## B2 ScAl
PBEsol + Boltzmann transport results
remark: the same calculation in r2SCAN missed its lab check
phonon-limited electron mean free path at 295 K, calculated as ρλ divided by the phonon-limited resistivity: 13.0 nm
current-weighted average mean free path of electrons at 295 K: 13.3 nm

## boron–cobalt neutral-atom pair in isolation, lowest electronic state found
scalar-relativistic r2SCAN results
ΔE from the lowest to the next-lowest electronic configuration found at R = 0.35 Å: 0.05 eV
ΔE from the lowest to the next-lowest electronic configuration found at R = 0.4 Å: 0.02 eV
ΔE from the lowest to the next-lowest electronic configuration found at R = 0.45 Å: 0.09 eV
ΔE from the lowest to the next-lowest electronic configuration found at R = 0.5 Å: 0.14 eV
ΔE from the lowest to the next-lowest electronic configuration found at R = 0.6 Å: 0.08 eV
ΔE from the lowest to the next-lowest electronic configuration found at R = 0.7 Å: 0.49 eV